Simulation summary

vdW-DF-C09 run on orthorhombic Y2Si2CN6 (space group No. 71) (remark: doubtful: the cell and its end members may not have kept one structure) finished: energy relative to the composition-weighted average of Y2C3N6 and Y2Si3N6 in their C2/m forms = 281.2 meV atom⁻¹